DFT results

formula & system & functional & remark & E$_{TS}$ relative to the separated reactants [eV] & activation barrier relative to the adsorbed state [eV] \\
\hline
amorphous InGaZnO$_{4}$ film surface with an areal OH density of 6.9/nm² & reaction [C4H9S]* + Ru(tmm)(CO)3 → [C4H9S]Ru(tmm)(CO)2* + CO (Ru(tmm)(CO)3 = tricarbonyl(trimethylenemethane)ruthenium) at a full inhibitor layer of butanethiol (bound by BuSH + OH* → C4H9S* + H2O; 5.2 per nm²), supercell area of 1.16 nm² & rev-vdW-DF2//r2SCAN+rVV10 & not checked against measurements; a higher saddle may lie on the way; from a constrained structure, not a true saddle; one patch of a glass that a learned potential made; the slab has a lower form & 2.53 & 3.01 \\